RPBE//r2SCAN+rVV10 predicts that the etch step (*Ge)(*GeF)(*Si)SiF → the surface without it + SiF2(g) (SiF2 leaving, with its neighbour's F; once the site has reacted with 1 F2) on bare Si0.5Ge0.5(100) surface, buckled-dimer p(2×2) phase (1.22 nm² cell) (remark: r2SCAN+rVV10 missed its lab check on barriers; for the first to leave a perfect terrace; it's only for a move to another site; one random arrangement of the alloy; the saddle may be that of another motion) has a ΔE‡ of 2.35 eV, an energy barrier for the reverse reaction, starting from an intermediate of 0.88 eV and a maximum energy increase from any state to any later state along the reaction path, counting desorption of 2.35 eV.
HSE06-D3(BJ)//r2SCAN+rVV10 predicts that the etch step (*O)2SiF(OH) + HF(g) + NH3(g) → (*O)2SiF2 + H2O(g) + NH3(g) (HF replacing OH, with NH3 as the proton's relay) on amorphous SiO2 surface bearing 4.1 OH per square nanometre (at a site where one Si atom starts bonded to F at 1.59, O at 1.59, O at 1.61, O at 1.63 Å, 1.45 nm² cell) (remark: r2SCAN+rVV10 missed its lab check on barriers; a higher saddle may lie on the way; a lower path may exist; one patch of a glass that a learned potential made; one site of one small amorphous model; the products lie above the transition state; the reference surface relaxed to a lower form; the saddle covers only a later part of the step; the surface is metastable, as it has a lower form) has an activation barrier relative to the adsorbed state of 0.67 eV, an ETS − E_separated reactants of -0.82 eV and a highest overall barrier between any state and a later state, with the desorption step counted of 1.32 eV.